Computed values

A surface W atom (bonded to 10 W, and to F of the adsorbate; 0.1 Å above the adsorbate-free surface's top heavy atom; one of 3 alike) beside intact adsorbed WF6 on bare W(110) (coverage 0.88 per nm²) was studied in r2SCAN ΔSCF on r2SCAN+rVV10 geometries (remark: its lab check passed, but had no case like this; at best metastable, as a reacted form is lower), where its core-level W 4f7/2 binding energy (from the Fermi level, calibrated to one measured line) equals 31.51 eV, its core-level W 4f7/2 binding-energy shift (relative to the substrate's own line) equals 0.12 eV, its initial-state part of the W 4f7/2 shift (relative to the substrate's own line) equals 0.26 eV and its final-state (screening) part of the W 4f7/2 shift (relative to the substrate's own line) equals -0.14 eV.